First-principles data

alpha-MoCl3, two-dimensional crystal, 2 layers
functional: LDA
remark: doubtful
work function: 5.32 eV

LuScP2 (P4/mmm), (110) surface, 10.9 Å film
functional: PBE
work function: 4.22 eV

Ti2SiGe(010) slab (No. 11), 9.1 Å film
functional: PBEsol
work function: 4.00 eV

Cr2SeTe (P4mm), sheet, 3 layers
functional: PBE
remark: doubtful
work function: 3.82 eV

Mg4Sb2O(001) slab (No. 139), 7.2 Å film
functional: vdW-DF
work function: 4.07 eV

BiPd (P63/mmc), (11-20) surface, 4.3 Å film
functional: PBEsol
work function: 3.76 eV

Fe2PtNi(110) slab (No. 47), 6.3 Å film
functional: LDA
work function: 5.16 eV

NbC, slab model of the (001) surface, about 9 Å thick, with Cr for the outermost Nb
functional: PBE
work function: 4.62 eV

HfTi2(100) slab (No. 12), 10.6 Å film
functional: r2SCAN+D3(BJ)-ATM+SOC
work function: 3.46 eV

β-Nb2N(10-10) slab, 13.7 Å film
functional: r2SCAN
work function: 3.86 eV

FePdSi4(11-20) slab (No. 166), 3.8 Å film
functional: LDA
work function: 5.00 eV

TaN (P-62m), (10-10) surface, 16.5 Å film
functional: PBEsol
work function: 4.44 eV
measured: TaN (phase not stated): work function 4.3 eV (film, approximate, gate metal)

rock-salt ScSb (Fm-3m), (001) surface, 14.7 Å film
functional: PBE
work function: 4.29 eV

hexagonal Ni3Sn(0001) slab, 8.4 Å film
functional: r2SCAN
work function: 4.81 eV

Re2C(10-10) slab (No. 194), 9.9 Å film
functional: r2SCAN
work function: 5.05 eV

Sc3In, slab model of the (111) surface, about 8 Å thick, with Cd for the outermost In
functional: PBE
work function: 3.14 eV

PtNiGe2(100) slab (No. 31), 3.6 Å film
functional: optB86b-vdW
work function: 5.06 eV

γ-MoC(11-20) slab (No. 187), 7.3 Å film
functional: PBE
work function: 4.24 eV
measured: MoC (phase not stated): work function 3.8 eV

Ti2Te2P, two-dimensional crystal
functional: r2SCAN
work function: 5.03 eV

Pd4Co2Si3(010) slab (No. 38), 5.2 Å film
functional: PBEsol
work function: 4.84 eV

FeCo2(11-20) slab (No. 164), 3.7 Å film
functional: PBEsol
work function: 4.32 eV

tetrataenite (NiFe), (101) surface plane, 8.2 Å film
functional: revPBE
work function: 4.75 eV

Ti3NbN4 (I4/mmm), (100) surface, 10.7 Å film
functional: PBE
work function: 2.96 eV

PdSi(001) slab (No. 129), 10.1 Å film
functional: PBE
work function: 3.93 eV

GeBiSbTe4 (No. 160), two-dimensional crystal, 2 layers
functional: HSE06
remark: doubtful: the step to a band edge, which was taken from another method's bands, may not hold here
work function: 5.45 eV

Ag2CuAl (Cm), (010) surface, 5.9 Å film
functional: r2SCAN
work function: 4.31 eV

HfZrNbN3(010) slab (No. 44), 6.7 Å film
functional: PBEsol
work function: 2.46 eV

K2MoCl6(111) slab (No. 225), 22.5 Å film
functional: PBEsol
work function: 5.14 eV

RhAsI (No. 156), two-dimensional crystal, 3 layers
functional: LDA
remark: doubtful
work function: 4.69 eV

NiAs-type CrTe(11-20) slab, 4.0 Å film
functional: PBEsol
work function: 4.17 eV

WSSe, bismuth at the selenium position (Bi_{Se}) in a sheet, 25% Bi
functional: PBE
remark: doubtful
work function: 4.51 eV

VO2(R), (100) surface plane, 9.1 Å film
functional: PBEsol
work function: 5.71 eV
measured: VO2 (P21/c): work function 4.81 eV